Calculated properties

Task: estimate the r2SCAN result for the vanadium interstitial in polar orthorhombic hafnium dioxide (space group Pca2₁) (in the lowest-energy configuration along its migration path) (remark: depends on the cell's size; the supercell may bias an open shell's anisotropy; not checked against measurements).
Answer: lowest principal value of the elastic dipole (positive if it expands the crystal) (charge +2, Fermi level at the valence band top) 17.7 eV, middle principal value of the elastic dipole (positive if it expands the crystal) (charge +2, Fermi level at the valence band top) 21.1 eV and highest principal value of the elastic dipole (positive if it expands the crystal) (charge +2, Fermi level at the valence band top) 36.9 eV